First-principles data

[PBEsol on HSE06 geometries] Si, arsenic–vacancy pair, charge 0, spin 1/2, about Cs symmetry, nucleus: Si with 4 Si at 2.36 Å, 5.91 Å from the atom with the most spin: integrated spin magnetization in the atom's Voronoi volume = 0.016 electrons
[PBEsol on HSE06 geometries] 4H-SiC, missing silicon atom paired with phosphorus replacing silicon, 4H polytype, charge -2, spin 1/2, on the hexagonal site of Si and the quasi-cubic site of Si, about C1 symmetry, nucleus: Si with 4 C at 1.83 to 1.90 Å, 1.83 Å from the atom with the most spin: integrated spin magnetization in the atom's Voronoi volume = 0.010 electrons
[HSE06] baddeleyite-type HfO2, scandium replacing hafnium, charge 0, spin 1/2, about C1 symmetry, nucleus: Sc with 7 O at 2.05 to 2.33 Å, part of the defect, 2.19 Å from the atom with the most spin (remark: a lower, rearranged state exists): integrated spin magnetization in the atom's Voronoi volume = -0.009 electrons, s-orbital spin population in the atom's PAW sphere = -0.001 electrons, integrated p spin density inside the atomic PAW sphere = -0.002 electrons, integrated d spin density inside the atomic PAW sphere = -0.009 electrons
[PBEsol on HSE06 geometries] α-quartz SiO2 (P3221), vacancy of O next to a vacancy of O, charge +1, spin 1/2, about C1 symmetry, nucleus: Si with 4 O at 1.61 to 1.62 Å, 3.07 Å from the atom with the most spin (remark: this charge is never the stable one): integrated spin magnetization in the atom's Voronoi volume = 0.008 electrons